Computed values

[PET-MAD-S 1.6 (machine-learned potential)] monoclinic Ca2Pd2Ga (space group No. 15): V/N = 21.4 Å^3/atom
[PBEsol] tetragonal Nb4Sn3 (space group No. 139): V/N = 19.2 Å^3/atom